A surface In atom (bonded to 3 As, and to Cl of the adsorbate; 0.3 Å below the adsorbate-free surface's top heavy atom) beside reacted Cl2 (split into Cl (on In) and Cl (on As)) on clean (110) surface of In0.5Ga0.5As (coverage 0.69 × 10¹⁴ cm⁻²) was studied in r2SCAN+rVV10 (remark: the alloy is an ordered stand-in; other products may be lower), where its d_min(In–As) equals 2.59 Å, its max. In-As bond distance equals 2.77 Å and its d(In–Cl_ads) equals 2.38 Å.
Within r2SCAN+rVV10, a surface In atom (bonded to 3 As, and to F of the adsorbate; 0.4 Å below the adsorbate-free surface's top heavy atom) beside the adsorbed product of the step WF6 → WF5* + F* on clean (110) surface of InAs (coverage 0.64 × 10¹⁴ cm⁻²) (remark: the product may have lower forms) is found to have a d_min(In–As) of 2.61 Å, a max. In-As bond distance of 2.82 Å and a d(In–F_ads) of 1.98 Å.